Computed values

Within RPBE-D3//r2SCAN+rVV10, adsorption structure of B2H6 on bare, non-hydroxylated m-HfO2(-111) (coverage 0.76 per nm², reacted: 1 of its B on 1 O, 3 of its H on 1 Hf, 1 of its B on 1 Hf, rearranged, and in the adsorbate 1 B-H bond opened) (remark: not checked against measurements; other products may be lower) is found to have a reaction energy for chemisorption from the gas, with reaction at the surface (negative = exothermic) of -1.41 eV. Within LAK on r2SCAN geometries, an In atom (bonded to 5 O and 1 H; to 5 O without the defect; 1.88 Å from the defect) at interstitial H (charge -1; as H on metal; nearest metals Zn at 1.7 Å, In at 1.9 Å, Zn at 2.3 Å, In at 2.7 Å and In at 3.3 Å) in a-In–Ga–Zn–O with cation ratio In:Ga:Zn = 3:1:1 (remark: such values missed their lab check, which had only other elements; a learned potential made the glass; usually not the lowest form at this charge; includes a lasting rearrangement of the glass) is found to have a ¹¹⁵In quadrupolar coupling constant C_Q of 117 MHz. A surface Ru atom (bonded to 6 Al and 4 Ru, and to O and Mo of the adsorbate; 0.1 Å below the adsorbate-free surface's top heavy atom) beside reacted MoO2Cl2 (split into Cl2MoO (on Al and Ru) and O (on Al and Ru)) on pristine RuAl(110) (adsorbate coverage of 1.00 per nm²) was studied in r2SCAN+rVV10 (remark: other products may be lower), where its d_min(Ru–Al) equals 2.54 Å, its largest bonded Ru–Al distance equals 2.82 Å, its shortest Ru-Ru bond distance equals 2.81 Å, its longest Ru–Ru bond length equals 2.94 Å, its bond length between surface Ru and adsorbate O equals 2.08 Å and its bond length between surface Ru and adsorbate Mo equals 2.36 Å. Within r2SCAN, aluminum impurity at the Σ5 (210)[001] symmetric tilt boundary in fcc rhodium (Rh-site substitution, solute areal density 3.1 nm⁻²) is found to have a smallest distance between an aluminum atom and any rhodium atom of 2.35 Å, a QTAIM (Bader) atomic charge of the Al solute of 2.07 e and a normal expansion relative to the clean grain boundary of -0.06 Å. the gas-phase dissociative electron attachment e⁻ + SiH2(NMe2)2 → SiH2(NMe2)⁻ + NMe2 was studied in ωB97M-V//ωB97X-D3(BJ) (remark: not checked against measurements), where its thermodynamic threshold energy at 0 K equals 2.82 eV. Cl adatom on Mo(110) was studied in rev-vdW-DF2 (remark: this method missed its lab check on binding energies), where its ΔG_ads (harmonic approximation, 200 °C, 10 Pa) equals -3.40 eV, its ΔG_ads (harmonic approximation, 300 °C, 10 Pa) equals -3.19 eV and its ΔG_ads (harmonic approximation, 400 °C, 10 Pa) equals -2.98 eV. P21/c HfO2 with 12.5% of the cations replaced by Sn (stress-free, Hf28Sn4O64 SQS supercell, one configuration) was studied in PBEsol, where its average low-frequency dielectric constant at constant strain equals 18.0, its lowest principal static κ at fixed strain equals 14.9, its intermediate principal component of the static permittivity tensor (clamped) equals 18.6 and its largest principal static relative permittivity ε^S equals 20.6. Within LAK on r2SCAN geometries, an O atom (bonded to 2 Ga and 1 Zn; to 1 In, 2 Ga and 1 Zn without the defect; 3.38 Å from the defect) at interstitial H (charge -1; as H on metal; nearest metals In at 2.0 Å, In at 2.0 Å, Zn at 2.4 Å, Zn at 2.9 Å and In at 3.1 Å) in amorphous InGaZnO4 of low density (5.53 g/cm³) (remark: such values missed their lab check; a learned potential made the glass; usually not the lowest form at this charge) is found to have an oxygen-17 quadrupolar coupling C_Q of 3.85 MHz.